Compound, Space group, Functional, Remark, Result
Ga6PAs4Sb, Pmm2, GGA-PBEsol, doubtful: the gap is so narrow that the bands may be inverted, electron effective mass 0.03 m_0
K3BrCl2F6, C2/m, GGA-PBEsol, doubtful, mh* (harmonic average over directions) 3.420 m_0
BaMgTe2, R3m, r²SCAN, without LO-TO splitting, highest optical phonon frequency at Γ 219 cm^-1
BeCdSn2P4, I-4, GGA-PBEsol, -, elastic tensor component C13 54.09 GPa; elastic tensor component C33 110.1 GPa; elastic tensor component C44 50.22 GPa; Hill-averaged Poisson ratio 0.271; longitudinal sound speed in the polycrystalline material 5.211 km s⁻¹; polycrystalline transverse sound velocity 2.920 km s⁻¹
Zr3N, P6322, r²SCAN+SOC, -, average volume per atom 18.3 A^3/atom
Zr3Zn2Sn, P4/mmm, GGA-PBEsol, -, average volume per atom 19.0 A^3/atom
AuAgSn4, P2/m, r²SCAN, without LO-TO splitting, highest optical phonon frequency at Γ 136 cm^-1
Ca3ZnAl3Sn2, P-62m, r²SCAN+D3(BJ), doubtful: it includes the strain energy of another functional's geometry, heat of formation -0.47 eV atom⁻¹